DFT results

Sc3SeS2 (space group Immm) / r2SCAN meta-GGA / width of clear window above plasmon 0.00 eV